Calculated properties

r2SCAN on r2SCAN+rVV10 geometries predicts that an N atom (bonded to 2 C and Si, and to Hf of the surface) of intact adsorbed SiH(NMe2)3 on hydroxylated monoclinic HfO2(-111), with 2.3 terminal OH and 2.3 bridging OH per nm² (coverage 0.76 per nm²) has a ground-state QTAIM charge of N of -1.46 e, a final-state Bader charge of N, including the core-hole charge of -1.30 e and an adsorbate Bader electron gain in the core-hole state (overstates charge transfer) of 0.15.
r2SCAN on r2SCAN+rVV10 geometries gives an N atom (bonded to 2 C and Hf; one of 2 alike) of intact adsorbed HfCp(NMe2)3 on amorphous InGaZnO4 with 6.9 OH per nm² (coverage 0.86 per nm²) (remark: one small patch, and a learned potential made the glass; the surface is metastable, as it has a lower form) a ground-state QTAIM charge of N of -1.27 e, a final-state Bader charge of N, including the core-hole charge of -1.19 e, an adsorbate Bader electron gain in the core-hole state (overstates charge transfer) of 0.15 and an initial-state N 1s CLS range over like atoms (max − min) of 0.14 eV.
r2SCAN on r2SCAN+rVV10 geometries predicts that a surface N atom (bonded to 2 Si, and to Ga of the adsorbate; 0.4 Å below the adsorbate-free surface's top heavy atom; one of 3 alike) beside reacted GaMe3 (split into Ga (on N) and 3 × CH3 (on Si)) on bare β-Si3N4(0001) (coverage 0.67 per nm²) (remark: the surface is metastable, as it has a lower form; other products may be lower) has a ground-state QTAIM charge of N of -2.04 e and a final-state Bader charge of N, including the core-hole charge of -1.59 e.
r2SCAN on r2SCAN+rVV10 geometries gives an N atom (in H8NSi3; bonded to 3 Si) of reacted trisilylamine (split into H8NSi3 (on Ge) and H (on Ge)) on clean Ge(100)-p(2×2) with buckled dimers (coverage 0.78 per nm²) (remark: other products may be lower) a ground-state QTAIM charge of N of -2.30 e, a final-state Bader charge of N, including the core-hole charge of -1.74 e and an adsorbate Bader electron gain in the core-hole state (overstates charge transfer) of 0.40.
r2SCAN on r2SCAN+rVV10 geometries predicts that an N atom (in C6H18HfN3; bonded to 2 C and Hf) of the adsorbed product of the step Hf(NMe2)4 → Hf(NMe2)3* + NMe2* on pristine rhodium (111) substrate (coverage 1.01 per nm²) (remark: the product may have lower forms; the hole is probably overscreened in this small cell) has a final-state Bader charge of N, including the core-hole charge of -1.20 e and an adsorbate Bader electron gain in the core-hole state (overstates charge transfer) of 0.71.
r2SCAN on r2SCAN+rVV10 geometries predicts that an N atom (in C4H13N2Zr; bonded to 2 C and Zr; one of 2 alike) of the adsorbed product of the step O-Zr(NMe2)3* → O-ZrH(NMe2)2* + MeN=CH2 (earlier: Zr(NMe2)4 binds at O-H and loses NMe2 as HNMe2) on α-cristobalite SiO2(101) with 4.9 single silanols per nm² (coverage 0.61 per nm²) (remark: the product may have lower forms) has a ground-state QTAIM charge of N of -1.28 e, a final-state Bader charge of N, including the core-hole charge of -1.20 e, an adsorbate Bader electron gain in the core-hole state (overstates charge transfer) of 0.13 and an initial-state N 1s CLS range over like atoms (max − min) of 0.18 eV.
r2SCAN on r2SCAN+rVV10 geometries predicts that an N atom (bonded to 2 C and Zr, and to Al of the surface; one of 3 alike) of intact adsorbed Zr(NMe2)4 on bare α-Al2O3(0001) (coverage 0.73 per nm²) has a ground-state QTAIM charge of N of -1.42 e, a final-state Bader charge of N, including the core-hole charge of -1.29 e, an adsorbate Bader electron gain in the core-hole state (overstates charge transfer) of 0.15 and an initial-state N 1s CLS range over like atoms (max − min) of 0.08 eV.
r2SCAN on r2SCAN+rVV10 geometries predicts that an N atom (bonded to H and 2 Si, and to Zr of the surface; donating an H bond to O) of intact adsorbed SiMe3(NHSiMe3) on bare monoclinic ZrO2(-111) (coverage 0.75 per nm²) (remark: at best metastable, as a reacted form is lower) has a ground-state QTAIM charge of N of -1.97 e, a final-state Bader charge of N, including the core-hole charge of -1.58 e and an adsorbate Bader electron gain in the core-hole state (overstates charge transfer) of 0.15.
r2SCAN on r2SCAN+rVV10 geometries gives an N atom (bonded to N, and to Ru of the surface) of intact adsorbed N2 on pristine ruthenium (0001) substrate (coverage 0.99 per nm²) a ground-state QTAIM charge of N of -0.55 e, a final-state Bader charge of N, including the core-hole charge of -0.81 e and an adsorbate Bader electron gain in the core-hole state (overstates charge transfer) of 0.92.
r2SCAN on r2SCAN+rVV10 geometries gives an N atom (bonded to 2 C and Sn; one of 2 alike) of intact adsorbed Sn(NMe2)4 on 0.5 ML O(3-fold hollow)/Mo(110)-(2×1) (coverage 0.89 per nm²) (remark: the hole is probably overscreened in this small cell) a final-state Bader charge of N, including the core-hole charge of -1.19 e and an adsorbate Bader electron gain in the core-hole state (overstates charge transfer) of 0.50.
r2SCAN predicts that interstitial nitrogen at an intrinsic stacking fault on the (111) plane of cubic Pt in Fm-3m, #225 has a Bader charge of N at the lowest-energy site in the fault of -0.73 e, a nearest-neighbour distance of N at the lowest-energy site in the fault of 1.927 Å, a Bader charge of N far from the fault of -0.73 e, a shortest interatomic distance to N at a site far from the fault of 1.923 Å and a V_rel (far from the fault) of 10.9 Å^3.
r2SCAN gives the bound N–vacancy pair, with the vacancy on the Si site, in orthorhombic RhSi in Pnma, #62 (N next to 2 Si and 3 Rh) a QTAIM atomic charge q(N) of -1.62 e and a Bader atomic volume of nitrogen of 12.1 Å^3.
r2SCAN gives a pair made of substitutional Sn on the Zn site and substitutional N on the O site (Sn_Zn–N_O) in ZnO (charge +1, atom: N with 3 Zn at 1.96 to 1.97 Å and 1 Sn at 1.97 Å, part of the defect) a N Bader charge q (ground state) of -1.48 e.
r2SCAN predicts that a pair made of N at an interstitial site and N at an interstitial site (N_i–N_i) in 4H-SiC (4H polytype, charge 0, on the C site with 4 Si at 1.89 Å, atom: N with 2 C at 1.46 to 1.53 Å and 1 Si at 1.65 Å, part of the defect) has a N Bader charge q (ground state) of -1.54 e.
r2SCAN on r2SCAN+rVV10 geometries gives a surface N atom (bonded to 3 H and Si; donating an H bond to Cl, donating an H bond to N; level with the adsorbate-free surface's top heavy atom) beside reacted HCl (split into Cl (with no bond to the surface) and H (on N)) on Si(100)(2×1) with 0.5 ML NH2 and 0.5 ML H paired on each dimer, with NH2 confined to one side of the row (coverage 0.85 per nm²) (remark: other products may be lower) a ground-state QTAIM charge of N of -1.54 e and a final-state Bader charge of N, including the core-hole charge of -1.42 e.
r2SCAN on r2SCAN+rVV10 geometries gives an N atom (bonded to 2 C and Si, and to Ir of the surface; one of 2 alike) of intact adsorbed SiMe2(NMe2)2 on pristine iridium (111) substrate (coverage 0.98 per nm²) a ground-state QTAIM charge of N of -1.40 e, a final-state Bader charge of N, including the core-hole charge of -1.28 e and an adsorbate Bader electron gain in the core-hole state (overstates charge transfer) of 0.50.